Simulation summary

baddeleyite-type hafnia, Cu_Hf center, M_tot = 2 μ_B at q = -1, M_tot = 1 μ_B at q = -2, metastable state at q = -2
functional: HSE06 hybrid DFT
remark: the spin is unsure; such values missed their lab check
E_rel (q = -1, from the q = -2 geometry): 0.91 eV
Huang–Rhys S of the final charge state -1 after a vertical transition at the geometry of charge state -2: 20
effective phonon energy at charge -1, -1/-2 configuration coordinate: 37 meV
E_rel (q = -2, from the q = -1 geometry): 0.98 eV
Huang–Rhys S of the final charge state -2 after a vertical transition at the geometry of charge state -1: 22
effective phonon energy at charge -2, -1/-2 configuration coordinate: 37 meV

COH/C54-TiSi2(131) (Si/Ti-terminated, axis convention a < b < c)
functional: optB88-vdW//rev-vdW-DF2
remark: the same calculation in rev-vdW-DF2 missed its lab check
formation energy E_f with respect to gaseous CH4, H2O and H2: 1.48 eV

single gas-phase pair of neutral As and Tc atoms, positive sign corresponds to δ+ on Tc, lowest electronic state obtained
functional: scalar-relativistic r2SCAN
net electric dipole at a pair distance of 0.3 Å: -3.60 D
net electric dipole at a pair distance of 0.35 Å: 0.98 D
net electric dipole at a pair distance of 0.4 Å: 0.64 D
net electric dipole at a pair distance of 0.45 Å: 0.03 D
net electric dipole at a pair distance of 0.5 Å: -1.08 D
net electric dipole at a pair distance of 0.6 Å: -2.45 D

gas-phase ligand exchange between GaF3 and Al(C2H5)3 to form Ga(C2H5)F2 and Al(C2H5)2F
functional: CCSD(T)//ωB97X-D3(BJ)
remark: not checked against measurements
enthalpy of reaction at 298 K: -149.3 kJ mol⁻¹